Simulation summary

Calculations on PtSSi (Pca21, #29) with r2SCAN meta-GGA yield a formation energy of -0.83 eV/atom.
Calculations on Zn4P6N12Se (I-43m) with r2SCAN meta-GGA yield a largest Pockels coefficient of 0.92 pm/V, a largest n3r of 8.17 pm/V, a largest n3r over the permittivity along the field of 1.00 pm/V and a refractive index of 2.074.
With r2SCAN meta-GGA, we obtain for Ba3CaRu2O9 (P-3m1) (at 600 K) a frequency below which heat is carried (50%) of 59 cm-1 and a frequency below which heat is carried (90%) of 274 cm-1.
Calculations on Ba2CuWO6 (barium copper tungsten oxide) (I4/mmm, #139) with r2SCAN meta-GGA yield a formation energy of -2.50 eV/atom.
With r2SCAN meta-GGA, we obtain for CuF2MoO3 (P21/m, #11) an energy above hull of 0.0 meV/atom, a cohesive energy of 4.82 eV/atom and a density of 4.60 g/cm³.
Calculations on Tl2ZrS3 (thallium zirconium sulfide) (P21/m, #11) with r²SCAN+SOC (remark: The undoped crystal's own electrons and holes change the coefficient by 10 μV/K or more up to 10¹⁸ per cm³ at 900 K, and the second set's often at heavier doping and lower temperature too. Those values hang on the gap, and on giving electrons and holes the same relaxation time. r2SCAN usually makes a gap too narrow. HSE06 gives these bands a gap of 1.31 eV) yield a undoped conductivity over relaxation time (600 K) of 0.00044 ×10¹⁸ per Ω m s and a undoped conductivity over relaxation time (900 K) of 0.020 ×10¹⁸ per Ω m s.
With r²SCAN+U+rVV10 and HSE06, we obtain for F8MnSb2 (C2/m, #12) an electronic permittivity of 2.70, an ionic permittivity of 9.99, a refractive index of 1.64, a birefringence of 0.085, a reflectance below the gap of 0.059 and an electronic polarisability of 13.9 Å³ per formula unit.
Calculations on Nb5N6 (niobium nitride) (P63/mcm, #193) with r2SCAN meta-GGA yield a thermal expansion at 300 K (a) of 5.9 ppm/K, a thermal expansion at 300 K (b) of 5.9 ppm/K and a thermal expansion at 300 K (c) of 6.7 ppm/K.